Computed values

BaIn$_2$ (space group Imma) by r²SCAN → compression modulus 35 GPa